Simulation summary

r²SCAN+rVV10 gives Fe₂TiTe₃ [P2₁/m] a Te 5p electron count per atom (filled states) of 4.5 and a Te 5p-band center vs. E_F (occupied states) of -3.24 eV.
r2SCAN predicts that Rb₃ScSi₂O₇ [P6₃/mmc] has an O 2p electron count per atom (filled states) of 5.2 and a barycentre of the filled part of the O 2p band referenced to the valence band edge E_v of -2.21 eV.
r²SCAN+U gives BiMnNbO₅ [P1̄] a Bi 6s electron count per atom (filled states) of 1.7, a barycentre of the filled part of the Bi 6s band referenced to the valence band edge E_v of -9.11 eV, a Bi 6p electron count per atom (filled states) of 1.4, a barycentre of the filled part of the Bi 6p band referenced to the valence band edge E_v of -4.40 eV, a Mn 3d electron count per atom (filled states) of 5.1 and a barycentre of the filled part of the Mn 3d band referenced to the valence band edge E_v of -2.21 eV.
r²SCAN+U predicts that RbCrUO6 [P21/c] has a U 5f electron count per atom (filled states) of 2.5, a barycentre of the filled part of the U 5f band referenced to the valence band edge E_v of -2.29 eV, an O 2p electron count per atom (filled states) of 4.6 and a barycentre of the filled part of the O 2p band referenced to the valence band edge E_v of -2.99 eV.
r2SCAN predicts that WMnPt₆ [P4/mmm] has a W 5d electron count per atom (filled states) of 4.8, a W 5d-band center vs. E_F (occupied states) of -4.24 eV, a Mn 3d electron count per atom (filled states) of 5.4, a Mn 3d-band center vs. E_F (occupied states) of -3.21 eV, a Pt 5d electron count per atom (filled states) of 9.0 and a Pt 5d-band center vs. E_F (occupied states) of -3.97 eV.
r²SCAN+rVV10 predicts that RbAuSe₂ [P4/mbm] has a Rb 4p electron count per atom (filled states) of 6.0, a barycentre of the filled part of the Rb 4p band referenced to the valence band edge E_v of -10.50 eV, an Au 5d electron count per atom (filled states) of 9.2, a barycentre of the filled part of the Au 5d band referenced to the valence band edge E_v of -4.20 eV, a Se 4p electron count per atom (filled states) of 4.7 and a barycentre of the filled part of the Se 4p band referenced to the valence band edge E_v of -1.98 eV.
r2SCAN gives Tl₃NbO₄ [Imm2] a Tl 6s electron count per atom (filled states) of 1.7, a barycentre of the filled part of the Tl 6s band referenced to the valence band edge E_v of -3.23 eV, a Tl 6p electron count per atom (filled states) of 0.7, a barycentre of the filled part of the Tl 6p band referenced to the valence band edge E_v of -2.70 eV, a Nb 4d electron count per atom (filled states) of 2.7 and a barycentre of the filled part of the Nb 4d band referenced to the valence band edge E_v of -3.41 eV.
r²SCAN+U gives CsPu₂Cl₁₁ [Ibam] a Cs 5p electron count per atom (filled states) of 6.0, a barycentre of the filled part of the Cs 5p band referenced to the valence band edge E_v of -6.22 eV, a Pu 6d electron count per atom (filled states) of 2.4, a Pu 5f electron count per atom (filled states) of 4.8, a barycentre of the filled part of the Pu 5f band referenced to the valence band edge E_v of -1.78 eV and a Cl 3p electron count per atom (filled states) of 5.2.
r2SCAN gives Cs₂PaU₃O₁₂ [R3̄m] a Cs 5p electron count per atom (filled states) of 6.0, a Cs 5p-band center vs. E_F (occupied states) of -8.77 eV, a Pa 6d electron count per atom (filled states) of 1.5, a Pa 6d-band center vs. E_F (occupied states) of -4.85 eV, a Pa 5f electron count per atom (filled states) of 1.5 and a Pa 5f-band center vs. E_F (occupied states) of -3.61 eV.
r2SCAN predicts that Hf₂Zr₃Rh₃ [Immm] has a Hf 5d electron count per atom (filled states) of 3.1, a Hf 5d-band center vs. E_F (occupied states) of -2.06 eV, a Zr 4d electron count per atom (filled states) of 2.9, a Zr 4d-band center vs. E_F (occupied states) of -2.70 eV, a Rh 4d electron count per atom (filled states) of 8.3 and a Rh 4d-band center vs. E_F (occupied states) of -3.28 eV.
r²SCAN+rVV10 gives Rb4CrNp3S8 [R-3m] a Rb 4p electron count per atom (filled states) of 6.0, a Rb 4p-band center vs. E_F (occupied states) of -12.14 eV, a Cr 3d electron count per atom (filled states) of 4.6, a Cr 3d-band center vs. E_F (occupied states) of -2.92 eV, a Np 6d electron count per atom (filled states) of 2.0 and a Np 5f electron count per atom (filled states) of 4.1.
r2SCAN gives La₅ON₄ [Immm] a La 5d electron count per atom (filled states) of 1.4, a La 5d-band center vs. E_F (occupied states) of -2.64 eV, a La 4f electron count per atom (filled states) of 0.2, a La 4f-band center vs. E_F (occupied states) of -2.37 eV, an O 2p electron count per atom (filled states) of 4.8 and an O 2p-band center vs. E_F (occupied states) of -4.54 eV.
r²SCAN+rVV10 gives C₁₀H₁₆Li₄N₂O₁₀ [P1̄] a H 1s electron count per atom (filled states) of 0.6 and a barycentre of the filled part of the H 1s band referenced to the valence band edge E_v of -5.46 eV.
r2SCAN gives Y₄ZrCo₅ [P4/mmm] an Y 4d electron count per atom (filled states) of 2.3, an Y 4d-band center vs. E_F (occupied states) of -1.75 eV, a Zr 4d electron count per atom (filled states) of 3.2, a Zr 4d-band center vs. E_F (occupied states) of -2.10 eV, a Co 3d electron count per atom (filled states) of 7.8 and a Co 3d-band center vs. E_F (occupied states) of -1.75 eV.
r²SCAN+rVV10 predicts that ordered Hg₀.₅Zn₀.₅Se₀.₅S₀.₅ [R3m] has a S 3p electron count per atom (filled states) of 5.1 and a barycentre of the filled part of the S 3p band referenced to the valence band edge E_v of -2.78 eV.
r2SCAN predicts that Rh₅AuZn₆ [Immm] has a Rh 4d electron count per atom (filled states) of 8.8, a Rh 4d-band center vs. E_F (occupied states) of -1.96 eV, an Au 5d electron count per atom (filled states) of 9.7, an Au 5d-band center vs. E_F (occupied states) of -5.09 eV, a Zn 3d electron count per atom (filled states) of 10 and a Zn 3d-band center vs. E_F (occupied states) of -6.89 eV.
r²SCAN+U predicts that Cu₃(TeO₃)Cl₃ [P1̄] has a Te 5p electron count per atom (filled states) of 1.9, a barycentre of the filled part of the Te 5p band referenced to the valence band edge E_v of -5.34 eV, a Cl 3p electron count per atom (filled states) of 5.6 and a barycentre of the filled part of the Cl 3p band referenced to the valence band edge E_v of -2.94 eV.
r2SCAN gives VGaAl [I4/mmm] a V 3d electron count per atom (filled states) of 4.0, a V 3d-band center vs. E_F (occupied states) of -1.63 eV, a Ga 4s electron count per atom (filled states) of 1.1, a Ga 4s-band center vs. E_F (occupied states) of -6.96 eV, a Ga 4p electron count per atom (filled states) of 2.4 and a Ga 4p-band center vs. E_F (occupied states) of -3.29 eV.
r²SCAN+U gives Tl₃PbCu₂F₉ [C2] a Tl 6s electron count per atom (filled states) of 1.9, a barycentre of the filled part of the Tl 6s band referenced to the valence band edge E_v of -2.20 eV, a Tl 6p electron count per atom (filled states) of 0.5, a barycentre of the filled part of the Tl 6p band referenced to the valence band edge E_v of -3.09 eV, a Pb 6s electron count per atom (filled states) of 1.8 and a barycentre of the filled part of the Pb 6s band referenced to the valence band edge E_v of -4.54 eV.
r2SCAN predicts that Ba₈Ni₂Au [C2/m] has a Ba 5p electron count per atom (filled states) of 6.0, a Ba 5p-band center vs. E_F (occupied states) of -14.46 eV, a Ni 3d electron count per atom (filled states) of 9.2, a Ni 3d-band center vs. E_F (occupied states) of -1.40 eV, an Au 5d electron count per atom (filled states) of 9.8 and an Au 5d-band center vs. E_F (occupied states) of -4.79 eV.
r2SCAN predicts that Ni₁₂ZnB₅ [Immm] has a Ni 3d electron count per atom (filled states) of 8.8, a Ni 3d-band center vs. E_F (occupied states) of -2.25 eV, a Zn 3d electron count per atom (filled states) of 9.9, a Zn 3d-band center vs. E_F (occupied states) of -7.54 eV, a B 2p electron count per atom (filled states) of 2.7 and a B 2p-band center vs. E_F (occupied states) of -5.40 eV.
r2SCAN predicts that SiO₂ [C2/m] has a Si 3p electron count per atom (filled states) of 0.9, a barycentre of the filled part of the Si 3p band referenced to the valence band edge E_v of -4.50 eV, an O 2p electron count per atom (filled states) of 5.2 and a barycentre of the filled part of the O 2p band referenced to the valence band edge E_v of -2.64 eV.
r2SCAN gives PdRuF₅ [P1̄] a Pd 4d electron count per atom (filled states) of 8.5, a Pd 4d-band center vs. E_F (occupied states) of -2.01 eV, a Ru 4d electron count per atom (filled states) of 5.8, a Ru 4d-band center vs. E_F (occupied states) of -3.06 eV, a F 2p electron count per atom (filled states) of 5.6 and a F 2p-band center vs. E_F (occupied states) of -5.59 eV.
r²SCAN+rVV10 predicts that C₈H₁₁FN₆O₇ [Cc] has a N 2p electron count per atom (filled states) of 3.4, a barycentre of the filled part of the N 2p band referenced to the valence band edge E_v of -5.61 eV, a F 2p electron count per atom (filled states) of 5.2 and a barycentre of the filled part of the F 2p band referenced to the valence band edge E_v of -6.01 eV.